First-principles data

## Cu₈Au₂Ge (C2/m), (110) slab, 9.6 Å thick layer
HISS results
remark: doubtful: it includes the strain energy of another functional's geometry
E_surf: 1.2 J m⁻²